DFT results

| crystal | symmetry | system | experiment | method | remark | result |
|---|---|---|---|---|---|---|
| GeBi2Te4 | R-3m | +1% biaxial strain in the (10-10) plane | unstrained GeBi2Te4 (R-3m): band gap = 0.18 eV | DSH | - | computed band gap 0.94 eV |
| tetragonal C2 Si1 Ta1 | P4̄m2, No. 115 | - | - | PET-MAD-S 1.6 (machine-learned potential) | without LO-TO splitting | maximum zone-center phonon frequency (no LO-TO splitting) 763 cm⁻¹ |
| trigonal Mo1 S2 Se4 V2 | P3m1, No. 156 | - | - | DFT-LDA | doubtful | reflectivity at 589 nm 39.87 %; n(589 nm) 4.088; absorption index k at 589 nm 1.143; n(193 nm) 1.331; absorption index k at 193 nm 1.745 |
| tetragonal Ag5 Al2 | I4/mmm, No. 139 | - | - | r²SCAN | - | E_f -0.03 eV atom⁻¹ |
| hexagonal Ca1 Co5 | P6/mmm, No. 191 | - | - | GGA-PBEsol | - | mean density of states in a window of roughly ±0.2 eV centred on EF 1.512 states/eV per atom; spin polarization near EF -82.13 %; VRH shear modulus G 55.59 GPa; polycrystalline Young's modulus (Hill) 148.0 GPa; elastic stiffness c11 196.7 GPa; elastic stiffness c12 98.28 GPa |
| ordered InTe₀.₅Se₀.₅ | - | sheet | - | vdW-DF-cx | doubtful | CBM depth below vacuum 4.40 eV |
| tetragonal Mo2 Ru1 Ti2 | I4/mmm, No. 139 | uniaxial strain ∥ [100]: -1.2% | - | MACE-MPA-0 (machine-learned potential) | - | strain energy 2.480 meV per atom; uniaxial normal stress (compression negative) -4.273 GPa |
| tetragonal Ag1 Gd1 Mg2 | I4/mmm, No. 139 | - | - | HSE | - | atomic volume 22.4 Å3/atom |
| monoclinic Hf1 Ni3 Pd1 Sb4 Zr2 | Pm, No. 6 | ε_biax = +0.8% in the (001) plane | - | GGA-PBEsol | - | atomic volume 19.0 Å3/atom |
| hexagonal Al3 Au1 Ge2 In3 | P6̄2m, No. 189 | (101̄0) in-plane biaxial strain of +2.4%, no out-of-plane cell relaxation | - | rev-vdW-DF2 | - | mean density of states in a window of roughly ±0.2 eV centred on EF 0.418 states/eV per atom |
| rhombohedral Al4 Cu1 Ge2 Y1 | R3̄m, No. 166 | - | - | vdW-DF | - | E_f -0.37 eV atom⁻¹ |
| TiOsFeAl | F-43m | - | - | OFR2 | - | net magnetization 0.21 Bohr magnetons per atom |
| orthorhombic Ga4 Nb3 Ti1 | Pmm2, No. 25 | - | - | vdW-DF3-opt1 | - | E_f -0.39 eV atom⁻¹ |
| orthorhombic Mo1 Ru2 Si3 Zr3 | Amm2, No. 38 | uniaxial ε_[001] = -1.5%, ε⊥ = 0 | - | r²SCAN | - | computed band gap 0.00 eV |
| orthorhombic Al1 Cu1 Te4 Zn2 | Ama2, No. 40 | - | - | r²SCAN0 | doubtful: it includes the strain energy of another functional's geometry | ΔE vs. I4̄2m order 15.32 meV per atom |
| tetragonal As2 Ni4 Sc1 | P4₂/mnm, No. 136 | - | - | optPBE-vdW | - | atomic volume 13.8 Å3/atom |